DFT results

formula & symmetry & case & functional & remark & result \\
\hline
MgPt2Ni intermetallic & Cmmm, orthorhombic & +4.5% shear strain between [010] and [100] & DFT-r2SCAN & - & electronic density of states near the Fermi level (within about 0.2 eV) 0.619 states/eV per atom; Fermi velocity averaged over the Fermi surface 4.619 10⁵ m/s; DOS spin polarization near E_F -45.98 %; highest spin moment of any atom 0.881 μ_B; strain energy per atom 9.745 meV/atom; shear stress 4.863 GPa \\
BaPt2As & I-42d & -2% uniaxial strain along [110] & OFR2 & - & volume per atom 27.0 Å³ per atom \\
LuRuSn intermetallic & P4/nmm, tetragonal & - & DFT-r2SCAN & - & formation energy -0.60 eV/atom \\
AgPS & Pnma, orthorhombic & at 3 GPa & HISS & - & calculated energy gap 1.23 eV \\
FeInF6 & R-3 & - & DFT-r2SCAN & not the ground state & lowest optical phonon frequency at Γ (imaginary shown as negative) 121.9 cm^-1 \\
SrGaInS4 (strontium gallium indium sulfide) & P4/nbm, tetragonal & - & r²SCAN+rVV10 & - & volume per atom 24.3 Å³ per atom \\
MnCr2SnO6 (manganese chromium tin oxide) & R3, rhombohedral & - & DFT-PBEsol & - & highest spin moment of any atom 4.066 μ_B \\
ordered In0.75Ga0.25N & P-4m2, tetragonal & - & DFT-HSE06 & - & calculated energy gap 0.71 eV \\